Computed values

DFT-PBE run on Cs3KSiS4 [R3m] finished: energy of formation = -1.10 eV/atom
DFT-r2SCAN run on TlAgF6 [P-1] finished: energy of formation = -1.55 eV/atom
r2SCANh run on Hf7Sn3O20 [P2/c] finished: energy of formation = -3.22 eV/atom
DFT-HSE06 run on K3AlH6 [P21/c] finished: energy of formation = -0.24 eV/atom
r2SCAN+U run on Li3CrF6 [C2/m] finished: energy of formation = -3.11 eV/atom
DFT-PBE run on CeTiGe [P4/nmm] finished: energy of formation = -0.58 eV/atom
DFT-PBE run on VMo4B14 [R-3m] finished: energy of formation = -0.37 eV/atom
DFT-r2SCAN run on BaCu2S2 [C2/m] finished: energy of formation = -1.10 eV/atom